DFT results

PBEsol gives orthorhombic SnCu2Ag (Pmn21) (-0.5% biaxial strain in the (001) plane) (remark: doubtful) a strain energy of 0.458 meV per atom.
PBEsol gives Sr2ZrSnO6 (P4/m) (-1% biaxial strain in the (110) plane) a harmonic mean of the directional hole effective masses of 1.121 m_0, a strain energy of 3.310 meV per atom and a direction-averaged in-plane stress σ_ip (positive for tension) of -3.711 GPa.
GLLB-SC gives γ-magnesium orthogermanate (-1% biaxial strain in the (110) plane) an electron band mass of 0.41 m_0.
PET-MAD-S 1.6 (machine-learned potential) gives In2Al2PBi3 (Pmm2) a formation energy of -0.11 eV per atom.
PBEsol gives cubic Rh3Mo (Pm-3m) a formation energy of -0.21 eV per atom.
PBEsol predicts that tetragonal Fe3La4O10 (I4/mmm) has a formation energy of -2.62 eV per atom.
MACE-MPA-0 (machine-learned potential) gives tetragonal ZrTaN2 (P4/mmm) a volume of 11.6 Å3/atom.
PBE gives orthorhombic Cu3Ba2ScO7 (Pmmm) (remark: doubtful) a near-Fermi-level density of states (DOS, window half-width ≈ 0.4 eV) of 0.273 states/eV per atom.
PBE+D4 predicts that Na4SrTe2F2 (P4/mmm) has a harmonic mean of the directional hole effective masses of 0.989 m_0.
r2SCAN+D4 predicts that a sheet of indium monoselenide (InSe) has an electron affinity χ of 4.22 eV.
PBE predicts that rhombohedral MoCrN2 (R-3m) (remark: not the ground state) has a volume of 9.6 Å3/atom.
PET-OMAD-S (machine-learned potential) gives rhombohedral Au2Cl3 (R-3c) a volume of 22.0 Å3/atom.
PBEsol predicts that Cu2ScAlO4 (C2/m) (+1% uniaxial strain along [010], other dimensions held) has an electron band mass of 0.65 m_0.
SevenNet-l3i5 (machine-learned potential) predicts that SrCaCu2Se4 (P4/mmm) has a C11 of 75.27 GPa, a C12 of 43.52 GPa, a C13 of 28.80 GPa, a C33 of 79.01 GPa and a C44 of 14.45 GPa.
PBE predicts that tetragonal NbTaN (P4/nmm) has a volume of 13.2 Å3/atom.
WC predicts that tetragonal vanadium nitride (VN) (P4/nmm) has a total density of states (TDOS) at E_F of 0.774 states/eV per atom and a mean magnitude of the group velocity on the Fermi surface of 4.513 10⁵ m/s.